Calculated properties

[r²SCAN] Al3Ru2 in I4/mmm, No. 139, N at a vacancy of Ru near Ru on Al's site, replacing one 2a Al atom (remark: not checked against measurements): formation energy relative to that of off-center N on Al's site, at the 2a Al site = -0.29 eV